{"compound": "Be5Hf intermetallic", "space_group": "P6/mmm", "method": "optPBE-vdW", "atomic volume [A^3/atom]": 10.3}
{"compound": "lead iron niobium oxide (Pb2FeNbO6)", "space_group": "Fm-3m", "method": "DFT (PBEsol)", "remark": "not the ground state; doubtful: two programs disagree under PBEsol", "atomic volume [A^3/atom]": 12.6}
{"compound": "CGe13", "space_group": "I-4m2", "method": "GFN1-xTB (tight binding)", "atomic volume [A^3/atom]": 22.5}
{"compound": "PbZnS2", "space_group": "Pmn21", "method": "DFT-LDA", "atomic volume [A^3/atom]": 22.8}
{"compound": "titanium niobium tungsten nitride (TiNbW2N4)", "space_group": "Amm2", "method": "r2SCAN meta-GGA", "atomic volume [A^3/atom]": 10.2}
{"compound": "Ta2AuAl intermetallic", "space_group": "Cmm2", "method": "optB88-vdW", "atomic volume [A^3/atom]": 17.3}
{"compound": "Bi2Sn2O7", "space_group": "C2/m", "system": "at 12 GPa", "method": "DFT (PBEsol)", "atomic volume [A^3/atom]": 12.3}
{"compound": "chromium selenide (CrSe2)", "space_group": "Pa-3", "method": "DFT (PBEsol)", "atomic volume [A^3/atom]": 17.8}
{"compound": "calcium mercury oxide (CaHgO2)", "space_group": "R-3m", "system": "+1.5% [11-20] uniaxial strain", "method": "HSE06 hybrid DFT", "atomic volume [A^3/atom]": 17.8}
{"compound": "NiPt2Ag3Bi6 intermetallic", "space_group": "R-3", "method": "HSEsol", "atomic volume [A^3/atom]": 23.0}
{"compound": "barium copper silver oxide (Ba2Cu3AgO4)", "space_group": "C2/m", "system": "at a pressure of 1.5 GPa", "method": "r²SCAN+rVV10", "atomic volume [A^3/atom]": 16.3}
{"compound": "scandium gallium nitride (Sc6GaN7)", "space_group": "Immm", "method": "HSE06 hybrid DFT", "atomic volume [A^3/atom]": 11.0}
{"compound": "lead cadmium selenide (PbCd4Se5)", "space_group": "I-4", "method": "r2SCAN meta-GGA", "atomic volume [A^3/atom]": 30.8}
{"compound": "Hg2MgSTe2", "space_group": "Cm", "method": "r2SCAN meta-GGA", "atomic volume [A^3/atom]": 31.3}
{"compound": "Rb2NbSeCl5", "space_group": "I4mm", "system": "at 2 GPa", "method": "r2SCAN meta-GGA", "atomic volume [A^3/atom]": 26.6}
{"compound": "lanthanum platinum nickel nitride (La2PtNiN)", "space_group": "P4/mmm", "method": "PET-OMat-S (machine-learned potential)", "atomic volume [A^3/atom]": 19.8}